First-principles data

Compound  Space group  Case  Method  Mean surface energy γ [J m⁻²]  Mean tensile surface stress τ (in-plane average) [N/m]
NbReSi  Ima2  (101) surface, ending in ReSi over NbRe and, on the other side, ending in 2 Si over 2 Nb  DFT-r2SCAN  2.26  2.0
PaPt5  F-43m  (111) surface, Pt termination above Pt and Pa and, on the other side, 3 Pt termination above Pa  DFT-r2SCAN  1.82  0.2
CaMgPt2Si2  P-3m1  (10-10) surface, PtSi termination above PtSi and, on the other side, CaMg termination above PtSi  DFT-r2SCAN  1.40  0.6
cubic antiperovskite Mn3AgN  -  (111) surface, Mn3Ag termination above N and, on the other side, N termination above Mn3Ag  DFT-r2SCAN  1.80  -0.2
Ba2SmReO6  Fm-3m  (111) surface, ending in Ba over 3 O and, on the other side, ending in Sm over Ba  DFT-r2SCAN  1.28  1.6
C28H24CoN4O10  P-1  (101) surface, HO (out of CH2O) termination above C (out of C2ON), N (out of H2ON), H (out of H3O), C and CH2 and, on the other side, H termination above H2O (out of H3O), H2O (out of H2ON), CON (out of C2ON), C, CH (out of CH2O) and C  r²SCAN+rVV10  0.20  -0.1
Ti7MoN8  Fm-3m  (110) surface, Ti4N4 termination above Ti3MoN4 and, on the other side, Ti3MoN4 termination above Ti4N4  DFT-r2SCAN  2.79  1.2
Ti2CO  R3m  (10-11) surface, Ti termination above O and, on the other side, Ti termination above C  DFT-r2SCAN  2.43  1.5
La3Pt2Si2N3  I4/mmm  (001) surface, N termination above La and, on the other side, LaN termination above N  DFT-r2SCAN  1.03  1.8
Mg3MnNi2  Fd-3m  (111) surface, Mn termination above 3 Mg and, on the other side, 3 Mg termination above 3 Ni  DFT-r2SCAN  1.18  0.8
Y5MgZn4  P4/mmm  (100) surface, 2 Zn (out of MgZn4) termination above 5 Y and, on the other side, MgZn2 (out of MgZn4) termination above 5 Y  DFT-r2SCAN  1.34  0.8
Ba19In9N9  C2/m  (100) surface, 2 Ba termination above N and, on the other side, Ba termination above In  r²SCAN+rVV10  0.62  0.4
Ba5Ga5Sn  P-6m2  (0001) surface, half a plane of Ba termination above BaGa and, on the other side, half a plane of Ba termination above BaSn  DFT-r2SCAN  0.53  0.7
CaYRh2Ga  Imm2  (001) surface, Ca termination above Rh2Ga and, on the other side, Y termination above Rh2Ga  DFT-r2SCAN  1.00  1.8
Sr2Rh4Sn3Sb  P-4m2  (001) surface, half a plane of Sr termination above Sn and, on the other side, half a plane of Sr termination above Rh  DFT-r2SCAN  1.06  1.0
Fe6Si  R-3m  (0001) surface, ending in Si over Fe and, on the other side, ending in Fe over Fe, Fe, Fe and Fe  DFT-r2SCAN  2.45  0.9
Hf3Zn3N  Fd-3m  (100) surface, 4 Hf termination above Hf and, on the other side, Hf termination above 2 Zn  DFT-r2SCAN  2.11  1.7
NbNiGe  Pnma  (100) surface, half a plane of Nb termination above Nb and, on the other side, half a plane of Nb termination above Ni  DFT-r2SCAN  2.50  0.0
luzonite-type In3GaAs4  P-43m  (210) surface, half a plane of As termination above 2 In and, on the other side, half a plane of As termination above As and InGa  r²SCAN+rVV10  0.96  1.3
CoIrP  F-43m  (100) surface, P termination above CoIr and, on the other side, CoIr termination above P  DFT-r2SCAN  2.28  3.2
Fe3GaGe2  P6/mmm  (10-11) surface, Ge termination above FeGa and, on the other side, 2 Fe termination above Ge  DFT-r2SCAN  1.80  1.0
Ti3Ni4P4  Pm  (001) surface, P termination above Ni, Ni, P and Ti and, on the other side, Ti termination above P, Ni, Ni, P, Ti and Ti  DFT-r2SCAN  1.93  1.0
Sc3ZrCu4  P4/mmm  (100) surface, ending in Sc3Zr over 4 Cu and, on the other side, ending in 4 Cu over Sc3Zr  DFT-r2SCAN  1.76  1.2
Ti5Te  Cmmm  (110) surface, Te termination above Ti and, on the other side, Ti termination above Ti and Ti  DFT-r2SCAN  1.44  1.4
Y3WB7  Cmcm  (001) surface, Y termination above B and, on the other side, B termination above B and YWB  DFT-r2SCAN  2.43  1.4
Mg4Ir7As6  Im-3m  (100) surface, Mg4Ir2 termination above As and, on the other side, As termination above Ir5As4  DFT-r2SCAN  1.34  3.0
Ba3SrTa2O9  P-3m1  (01-11) surface, BaO termination above Ba and, on the other side, Ba termination above O  DFT-r2SCAN  0.90  0.3
BaIrZnGa2  P4/mmm  (100) surface, BaGa termination above IrZnGa and, on the other side, IrZnGa termination above BaGa  DFT-r2SCAN  0.86  2.0
Hf3TiN2  Amm2  (011) surface, Ti termination above N and, on the other side, Hf termination above N  DFT-r2SCAN  2.78  2.8
ZnSnSbAs  Cc  (110) surface, half a plane of Sb termination above Zn  r²SCAN+rVV10  0.73  1.7
Sc2AuZn  P4/mmm  (001) surface, AuZn termination above 2 Sc and, on the other side, 2 Sc termination above AuZn  DFT-r2SCAN  1.67  1.3
Nb7S8  P3m1  (0001) surface, S termination above 3 Nb and, on the other side, 3 S termination above 4 Nb  DFT-r2SCAN  1.21  0.3